LiHoS2 (space group R-3m) by r²SCAN+rVV10 -> V/N 19.8 Å³ per atom
Ag2BaCdC6N6 (space group P1) by a learned potential, which relaxed it where DFT didn't -> MLIP-relaxed volume 20.33 Å³ per atom, formation energy E_f from a purely MLIP-based relaxation 0.124 eV per atom, energy above hull after MLIP-only relaxation 367 meV atom⁻¹
BaSc2ZrTe6 (space group P312) by r²SCAN+rVV10 -> theoretical density 4.89 g cm⁻³, energy relative to the most stable decomposition products 54 meV atom⁻¹, cohesion energy 4.60 eV per atom
MnV2O7 (space group Cmmm) by r²SCAN+U -> ΔH_f -2.06 eV per atom
RbAsF6 (space group R-3) by DFT-r2SCAN -> V/N 15.0 Å³ per atom
Eu(PF6)Cl (space group R3m) by the free ion's multiplets -> effective magnetic moment of the free f ion at 300 K 7.9 μB
Rb3Fe2Cl9 (space group P6_3mc) by r²SCAN+U+rVV10 -> theoretical density 3.22 g cm⁻³, energy relative to the most stable decomposition products -19 meV atom⁻¹
FeNbCl8 (space group Cmcm) by r²SCAN+U+rVV10 -> V/N 26.7 Å³ per atom
Cs3OI (space group P6_3/mmc) by r²SCAN+rVV10 -> net magnetic moment μ 0.00 μB/atom
K2ThIrO6 (space group Fm-3m) by DFT-r2SCAN -> saturation magnetisation μ_0M_s 0.00 T
CsFe2P2 (space group I4/mmm) by r²SCAN+rVV10 -> largest atomic magnetic moment 2.46 μB, saturation magnetisation μ_0M_s 0.00 T, modulus of the electron spin polarization P(E_F) 0.0 %, energy gain of the FM state over the most stable alternative spin configuration -228 meV per magnetic atom
NaFeSe2 (space group Fdd2) by r²SCAN+rVV10 -> net magnetic moment μ 0.00 μB/atom
Li2V3O7 (space group P1) by r²SCAN+U -> theoretical density 3.74 g cm⁻³, energy relative to the most stable decomposition products 48 meV atom⁻¹
wurtzite AlN (space group P63mc) by DFT-PBE -> theoretical density 3.20 g cm⁻³, energy relative to the most stable decomposition products -1369 meV atom⁻¹, cohesion energy 5.73 eV per atom; vs measured: density = 3.26 g/cm³ (hexagonal, theoretical), cohesive energy = 5.76 eV per atom (heats of formation)
BiI3 (bismuth triiodide) (space group Cmcm) by DFT-PBE -> ΔH_f -0.41 eV per atom; vs measured: BiI3 (R-3): formation enthalpy = -151 kJ/mol (298 K)
Ca2ThI6 (space group P21/m) by DFT-HSE06 -> calculated minimum direct band gap 0.83 eV
KPrTe4 (space group P4/nbm) by DFT-HSE06 (remark: 4f levels left out) -> calculated bandgap energy 0.81 eV
CuBe2AlSe4 (space group Pmn2_1) by DFT-r2SCAN -> ΔH_f -0.82 eV per atom
LaPtIn4 (space group P4/mmm) by DFT-r2SCAN -> net magnetic moment μ 0.00 μB/atom
Mg2RuB2 (space group P4/mbm) by DFT-r2SCAN -> modulus of rigidity (G) 85 GPa, Young's modulus E 211 GPa
MnCr2O6 (space group P4_2/mnm) by DFT-PBE -> net magnetic moment μ 0.11 μB/atom
CeNi4Si (space group Cmmm) by DFT-r2SCAN -> V/N 13.5 Å³ per atom
Nb2Mn4Si5 (space group Ibam) by DFT-r2SCAN -> theoretical density 6.22 g cm⁻³, energy relative to the most stable decomposition products -26 meV atom⁻¹, cohesion energy 4.97 eV per atom, total DOS at the Fermi energy 0.41 per eV per atom
Cs2Ga2GeSb4 (space group Ibam) by DFT-r2SCAN -> calculated bandgap energy 0.39 eV